DFT results

crystal  symmetry  system  method  remark  result
tetragonal Ag₂V₃  I4/mmm, #139  -  DFT-HSE06  without LO-TO splitting  highest-frequency Γ mode without LO–TO splitting 303 cm⁻¹
tetragonal SnAg₂Ni₂Sb  P4mm, #99  -  DFT-HSE06  without LO-TO splitting  highest-frequency Γ mode without LO–TO splitting 201 cm⁻¹
In2GaAl2N5  I-4m2  -  DFT-PBEsol  -  B0 170 GPa
TiAs2O6F2  P-3  -  rVV10  without LO-TO splitting  highest-frequency Γ mode without LO–TO splitting 884 cm⁻¹
monoclinic Pb₂Sn₂S₂TeSe  Pm, #6  uniaxial [100] strain of -1.2%  rVV10  -  atomic volume 30 Å³/atom
cubic ZnNb₃  Pm3̄m, #221  -  SG4  doubtful  Fermi-surface average of vF 3.558 10⁵ m/s
trigonal ScRbGeBr₆  P312, #149  -  PET-OMat-S (machine-learned potential)  -  E_form -1.5 eV/atom
rhombohedral In₃Au₂Sb  R3m, #160  -  DFT-PBEsol  -  D(E) averaged from about 0.2 eV below to about 0.2 eV above EF 0.372 states/eV per atom; G_VRH 16.76 GPa; VRH Young's modulus 46.84 GPa; C11 99.59 GPa; C12 63.89 GPa; C13 64.55 GPa